NaTlO [#62] (under 8 GPa) was studied in r²SCAN, where its density ρ equals 8.790 g/cc, its mean nearest-neighbour distance equals 2.349 angstrom and its average distance from the Tl site to its 3 nearest neighbors equals 2.441 angstrom.
Within GGA-PBE, NaPb [P4/mmm] is found to have a density ρ of 6.579 g/cc, a mean nearest-neighbour distance of 3.435 angstrom, an a-axis length of 3.483 angstrom, a lattice parameter c of 4.789 angstrom and an average distance from the Pb site to its 12 nearest neighbors of 3.451 angstrom.
Within GGA-PBE, Au4C3 [#166] is found to have a density ρ of 13.09 g/cc, a mean nearest-neighbour distance of 2.118 angstrom, an a-axis length of 3.296 angstrom, a lattice parameter c of 33.34 angstrom and a mean radius of the first coordination shell around the gold site of 2.313 angstrom.
Mn2MgB2 [Cmmm] was studied in GGA-PBEsol, where its density ρ equals 5.341 g/cc, its mean nearest-neighbour distance equals 2.035 angstrom, its a-axis length equals 2.855 angstrom, its b-axis length equals 11.89 angstrom, its lattice parameter c equals 2.854 angstrom and its average distance from the Mg site to its 2 nearest neighbors equals 2.445 angstrom.
Within rev-vdW-DF2, 1T-molybdenum(IV) telluride (under 1 GPa) is found to have a density ρ of 7.764 g/cc, a mean nearest-neighbour distance of 2.746 angstrom and a minimum nearest-neighbour distance for Mo of 2.746 angstrom. When MoTe2 (P63/mmc) at ambient pressure is measured, the density is 7.7 g/cm³.
NbTaMo2 [Fm-3m] (-1% biaxial strain in the (001) plane) was studied in GGA-PBEsol, where its density ρ equals 12.03 g/cc, its mean nearest-neighbour distance equals 2.754 angstrom, its minimum distance from Ta to its nearest neighbors equals 2.754 angstrom, its longest Ta–neighbour distance in the first coordination sphere equals 2.754 angstrom and its (001) out-of-plane strain equals 0.794 %.
Within GGA-PBEsol, SnBe4SSe4 [#44] is found to have a density ρ of 4.361 g/cc, a mean nearest-neighbour distance of 2.259 angstrom, an a-axis length of 3.647 angstrom, a b-axis length of 3.687 angstrom, a lattice parameter c of 28.47 angstrom and an average distance from the Sn site to its 4 nearest neighbors of 2.814 angstrom.
SiGe [#164] was studied in r²SCAN, where its density ρ equals 3.929 g/cc, its mean nearest-neighbour distance equals 2.383 angstrom, its a-axis length equals 3.912 angstrom, its lattice parameter c equals 12.85 angstrom and its average distance from the Si site to its 4 nearest neighbors equals 2.393 angstrom.